DFT results

SCAN+rVV10 predicts that an atomically thin sheet of monoclinic HfTiS₂Se₂ (space group C2/m, no. 12) (1 monolayer) has an EA of 5.5 eV.
r2SCAN gives rhombohedral Au₂AgCuIn (space group R3m, no. 160) a density of states within about 0.2 eV of the Fermi energy of 0.284 states/eV per atom.
GAM predicts that the (001) monoclinic K₂TeBr₄I₂ surface (space group C2/m, no. 12) (12.9 Å thick film) (remark: doubtful: it includes the strain energy of another functional's geometry) has a specific surface energy of 0.1 J m⁻².
r2SCAN gives monoclinic ScAlTaNbO₈ (space group Cm, no. 8) a mass per unit volume of 5.133 g/cm^3, a ⟨dNN⟩ of 1.900 Å, a unit-cell edge length a of 12.51 Å, a unit-cell parameter b of 3.846 Å, a lattice parameter c of 6.670 Å and an angle β between the conventional lattice vectors a and c of 107.1 degrees.
LDA predicts that the (010) surface of WRuCu2Al6 (space group Amm2) (8.5 Å film) has a density of states within about 0.2 eV of the Fermi energy of 0.481 states/eV per atom.
HISS gives the (010) orthorhombic NiAgIn₂ surface (space group Imm2, no. 44) (6.5 Å thick film) (remark: doubtful: it includes the strain energy of another functional's geometry) a specific surface energy of 0.9 J m⁻².
HSE06 predicts that a neutral arsenic self-interstitial (Asᵢ) in monoclinic Sc₄PAsSb₂ (space group P2/m, no. 10) (32-atom simulation cell) has a density of states within about 0.4 eV of the Fermi energy of 0.228 states/eV per atom.
r2SCAN predicts that rhombohedral Cu₂NbVO₆ (space group R3, no. 146) (remark: doubtful) has an orientationally averaged effective hole mass (harmonic average) of 3.586 m_e.
GFN1-xTB (tight binding) predicts that Sn5GeSi5C (space group Cm) (remark: doubtful: it includes the strain energy of another functional's geometry) has a ΔE_mix vs. Cm Sn₆Si₅C and Cm Ge₆Si₅C of -56.32 meV atom⁻¹.
PBEsol predicts that the (100) tetragonal Mg₄MnSTe₄ surface (space group I-4, no. 82) (9.8 Å thick film) has an IP of 5.1 eV.
PBEsol gives Co3TeO6 (space group R3) (remark: not the ground state; doubtful) a spin polarization near the Fermi level of -71.98 %.
HSE06 predicts that hexagonal FeCo₇ (space group P-6m2, no. 187) has a density of states within about 0.2 eV of the Fermi energy of 0.385 states/eV per atom, a spin polarization near the Fermi level of -48.93 % and a highest spin magnetic moment among all atomic sites of 3.034 Bohr magnetons.
LDA predicts that Sc7BiTe2Se2 (space group P1) (middle pair) has a density of states within about 0.4 eV of the Fermi energy of 0.937 states/eV per atom.
SevenNet-l3i5 (machine-learned potential) gives Bi substituting for Sn (site 2 of 2) in SnGeO4 (space group Pmmm) (1 in 6) a substitutional energy of 3.1 eV.
rSCAN predicts that orthorhombic W₄NbMoGe₄Si₈ (space group Amm2, no. 38) has a density of states within about 0.4 eV of the Fermi energy of 0.218 states/eV per atom and a ΔE_mix vs. Fmm2 W₂MoGe₂Si₄ and Fmm2 W₂NbGe₂Si₄ of 1.942 meV atom⁻¹.
r2SCAN+D3(BJ) predicts that the (110) monoclinic BaSn₂O₃ surface (space group C2/c, no. 15) (15.0 Å thick film) has a calculated lowest direct bandgap of 1.578 eV.